First-principles data

AuTi10Sb5 (C2, #5), neutral vacant Sb site (next to 10 Ti), 32-atom cell, chemical potentials of the pure elements by r2SCAN+SOC (remark: doubtful: it includes the strain energy of another functional's geometry) → defect formation enthalpy ΔHf 4.22 eV
AuLi7N2 (Cmmm, #65), neutral vacant Li site (12-fold site), 40-atom cell, chemical potentials of the pure elements by r²SCAN → defect formation enthalpy ΔHf 2.84 eV
V2Ti3ZrSi6 (Pm, #6), neutral Zr antisite on the vanadium site (next to 8 Si, 2 Ti and 2 V), 24-atom cell, chemical potentials of the pure elements by HSE06 (remark: doubtful: it includes the strain energy of another functional's geometry) → defect formation enthalpy ΔHf 0.42 eV
Heusler GaRu2V, neutral Ga antisite on the vanadium site, 32-atom cell, chemical potentials of the pure elements by PET-MAD-S 1.6 (machine-learned potential) → defect formation enthalpy ΔHf 0.78 eV
ZnCuPdLa (R3m, #160), neutral Cu antisite on the Pd site, 32-atom cell, chemical potentials of the pure elements by PBEsol → defect formation enthalpy ΔHf 1.06 eV
Sc4MoAl3 (I4/mmm), neutral Sc vacancy, 32-atom cell, from the pure elements by r2SCAN+SOC (remark: doubtful: it includes the strain energy of another functional's geometry) → defect formation enthalpy ΔHf 3.09 eV
Al6PAs3Sb2 (Pm, #6), neutral vacant As site (site 2 of 3), 24-atom cell, chemical potentials of the pure elements by PBEsol → defect formation enthalpy ΔHf 3.30 eV
In8Au5Sb2 (Cm, #8), neutral vacant In site (site 4 of 8), 45-atom cell, chemical potentials of the pure elements by rev-vdW-DF2 (remark: doubtful: it includes the strain energy of another functional's geometry) → defect formation enthalpy ΔHf 0.12 eV
Ca2H3Br (P-3m1), neutral Br vacancy, 54-atom cell, from the pure elements by PBEsol → defect formation enthalpy ΔHf 4.12 eV
HfMnIr2Co2Al2 (P-4m2), neutral Hf vacancy, 32-atom cell, from the pure elements by PBEsol → defect formation enthalpy ΔHf 4.32 eV
GaZn2NiIr2Zr3 (Cm, #8), neutral Ga antisite on the Ir site, 27-atom cell, chemical potentials of the pure elements by vdW-DF-C09 (remark: doubtful: it includes the strain energy of another functional's geometry) → defect formation enthalpy ΔHf 0.65 eV
PbCsI3 (Cmcm, #63), neutral I antisite on the Pb site, 30-atom cell, chemical potentials of the pure elements by LDA (remark: doubtful: it includes the strain energy of another functional's geometry) → defect formation enthalpy ΔHf 1.94 eV